{"formula": "zinc-blende AlP", "sg": "F-43m", "case": "+0.5% biaxial strain in the (110) plane", "xc": "GFN1-xTB (tight binding)", "strain-induced change in total energy [meV per atom]": 0.472, "mean in-plane normal stress in the tension-positive convention [GPa]": 0.671}